Task: estimate the DFT-r2SCAN result for tetragonal ordered AlP₀.₂₅As₀.₇₅ (space group No. 115).
Answer: volume per atom 22.3 Å3/atom